PBEsol predicts that the band of the bend of OH bonded to Si (mixed with the Si-O stretch of OH bonded to Si; the 2nd highest in wavenumber of 3 such; one mode per cell) at the reacting site after the step O-H* + SiPh(OMe)3 → O-SiPh(OMe)2* + MeOH on α-cristobalite SiO2(101) with 4.9 single silanols per nm² (1.6 nm² cell) (remark: such values missed their lab check in r2SCAN+rVV10; another conformer than in r2SCAN+rVV10; the product may have lower forms) has an ω_harm of 922 cm^-1.